Simulation summary

InMoO4F [C2/m], As substituting for O (site 3 of 3), 1 in 16 by LDA => calculated energy of the lowest unoccupied state relative to the highest occupied state 0.579 eV
TaIr₂Cu [I4/mmm, No. 139], (100) facet, t_film = 4.0 Å by HSE06 (remark: doubtful: it includes the strain energy of another functional's geometry) => specific surface energy 2.92 J m-2
Sr₄Te₃ [R3̄m, No. 166], (101̄1) facet, t_film = 11.9 Å by mBEEF (remark: doubtful: it includes the strain energy of another functional's geometry) => specific surface energy 0.73 J m-2
Co₃CuAu₄In₄ [P2/m, No. 10] by PET-OMat-S (machine-learned potential) => modulus of rigidity (Hill average) 40.42 GPa, Hill Young's modulus E_H 105.8 GPa, frequency of the highest optical mode at Γ in the computed cell 238.8 cm⁻¹, ΔH_mix relative to CuAuIn (Imma) and CoAuIn (Imma) -2.123 meV atom⁻¹, ν_H 0.308, v_L (polycrystal) 3.676 km s⁻¹